DFT results

compound; symmetry; case; experiment; functional; result
Zn3CdTe3Se; No. 160; -; -; r²SCAN; formation energy -0.60 eV per atom
Pt2Si3; No. 194; (0001) face, d_slab = 6.0 Å; -; PBE; surface energy 1.15 J/m²
MnP-type MoAs; -; (010) face, d_slab = 10.1 Å; -; PET-MAD-S 1.6 (machine-learned potential); surface energy 1.73 J/m²
Y2AlSi2; No. 12; -; -; r²SCAN; "lattice constant a 7.016 Å; lattice constant b 8.751 Å; lattice constant c 4.074 Å"
TiPtNiAl3; No. 38; (010) face, d_slab = 3.9 Å; -; PET-OMat-S (machine-learned potential); surface energy 1.52 J/m²
wurtzite GaAs; No. 186; (10-10) face, d_slab = 3.5 Å; -; PBEsol; "mean distance to the nearest neighbour 2.424 Å; distance between the film's outermost nuclei 1.838 Å; shortest distance between two atoms 2.424 Å"
Cs3TeF; Pm-3m; neutral Te vacancy, 35-atom cell; -; r²SCAN; "calculated widest gap near the Fermi level 2.089 eV; calculated gap between filled and empty levels 0.558 eV"
TiO2; No. 62; (010) face, d_slab = 7.5 Å; bulk TiO2 (anatase, I41/amd): smallest direct gap 3.5 eV; HSE06; calculated smallest direct gap 4.910 eV
rutile GeO2; P42/mnm; neutral O vacancy, 48-atom cell, O-rich; -; PBEsol; formation energy 4.60 eV
TiNb2MoSi8; No. 21; Bi incorporated on the Si sublattice (next to 1 Mo, 2 Nb, 9 Si and 2 Ti), doped with 6.25% bismuth; -; r²SCAN; density of states within about 0.4 eV of the Fermi level 0.363 states/eV per atom
TaSiC2; P63mc; neutral Ta vacancy, 32-atom cell; -; PBEsol; "mean outward shift of the defect site's first shell of neighbours 0.073 Å; largest shift of a host atom 0.096 Å"
HfZrTi2Si8; Amm2; neutral Si vacancy (site 6 of 6), 36-atom cell; -; r²SCAN; density of states within about 0.4 eV of the Fermi level 0.266 states/eV per atom